Calculated properties

At the r2SCAN+rVV10 level, Ta2MoSe6 in C2/m shows a mean Bader basin volume V_Bader of Ta of 13.0 Å^3, a mean Bader basin volume V_Bader of Mo of 14.6 Å^3 and a mean Bader basin volume V_Bader of Se of 26.3 Å^3.
At the r²SCAN level, HoCuIn in P-62m shows a mean Bader basin volume V_Bader of Ho of 17.3 Å^3, a mean Bader basin volume V_Bader of Cu of 19.9 Å^3 and a mean Bader basin volume V_Bader of In of 24.2 Å^3.
According to r²SCAN, LaAgAl4Ge2 in R-3m has a mean Bader basin volume V_Bader of La of 23.5 Å^3, a mean Bader basin volume V_Bader of Ag of 34.5 Å^3, a mean Bader basin volume V_Bader of Al of 10.1 Å^3 and a mean Bader basin volume V_Bader of Ge of 34.6 Å^3.
At the r2SCAN+rVV10 level, C4H14N12O2 in P2_1/c shows a mean Bader basin volume V_Bader of C of 5.6 Å^3, a mean Bader basin volume V_Bader of H of 2.7 Å^3, a mean Bader basin volume V_Bader of O of 18.6 Å^3 and a mean Bader basin volume V_Bader of N of 13.0 Å^3.
According to r2SCAN+U+rVV10, KFe3Cl8 in C2/m has a mean Bader basin volume V_Bader of K of 22.1 Å^3, a mean Bader basin volume V_Bader of Fe of 11.7 Å^3 and a mean Bader basin volume V_Bader of Cl of 30.5 Å^3.
According to r²SCAN, HfZrInC in P-3m1 has a mean Bader basin volume V_Bader of Hf of 14.4 Å^3, a mean Bader basin volume V_Bader of Zr of 14.5 Å^3, a mean Bader basin volume V_Bader of In of 28.5 Å^3 and a mean Bader basin volume V_Bader of C of 14.6 Å^3.
According to r²SCAN, Sr12MgAg5 in Immm has a mean Bader basin volume V_Bader of Sr of 32.0 Å^3, a mean Bader basin volume V_Bader of Mg of 77.6 Å^3 and a mean Bader basin volume V_Bader of Ag of 49.4 Å^3.
According to r²SCAN, La3Mg in C2/m has a mean Bader basin volume V_Bader of La of 35.1 Å^3 and a mean Bader basin volume V_Bader of Mg of 29.6 Å^3.
At the r²SCAN level, PdAuZn in I4mm shows a mean Bader basin volume V_Bader of Pd of 16.2 Å^3, a mean Bader basin volume V_Bader of Au of 18.6 Å^3 and a mean Bader basin volume V_Bader of Zn of 10.8 Å^3.
According to r²SCAN, Bi2CdO4 in I4_1/amd has a mean Bader basin volume V_Bader of Bi of 25.0 Å^3, a mean Bader basin volume V_Bader of Cd of 14.9 Å^3 and a mean Bader basin volume V_Bader of O of 14.3 Å^3.
At the r²SCAN level, Cr3Fe3GeAs2 in P-62m shows a mean Bader basin volume V_Bader of Cr of 11.8 Å^3, a mean Bader basin volume V_Bader of Fe of 12.3 Å^3, a mean Bader basin volume V_Bader of Ge of 16.6 Å^3 and a mean Bader basin volume V_Bader of As of 19.6 Å^3.
At the r2SCAN+U level, CoAl3O6 in R3 shows a mean Bader basin volume V_Bader of Co of 7.2 Å^3, a mean Bader basin volume V_Bader of Al of 3.2 Å^3 and a mean Bader basin volume V_Bader of O of 11.4 Å^3.
At the r2SCAN+rVV10 level, SrSn3Se4 in Cmmm shows a mean Bader basin volume V_Bader of Sr of 19.0 Å^3, a mean Bader basin volume V_Bader of Sn of 24.2 Å^3 and a mean Bader basin volume V_Bader of Se of 33.1 Å^3.
According to r²SCAN, NaLiZnS2 in P3m1 has a mean Bader basin volume V_Bader of Na of 9.2 Å^3, a mean Bader basin volume V_Bader of Li of 3.3 Å^3, a mean Bader basin volume V_Bader of Zn of 13.8 Å^3 and a mean Bader basin volume V_Bader of S of 32.4 Å^3.
According to r²SCAN, BaNi4In6 in I-42m has a mean Bader basin volume V_Bader of Ba of 24.6 Å^3, a mean Bader basin volume V_Bader of Ni of 15.4 Å^3 and a mean Bader basin volume V_Bader of In of 22.8 Å^3.
At the r2SCAN+rVV10 level, MnTeS in P2/m shows a mean Bader basin volume V_Bader of Mn of 10.7 Å^3, a mean Bader basin volume V_Bader of Te of 31.8 Å^3 and a mean Bader basin volume V_Bader of S of 23.7 Å^3.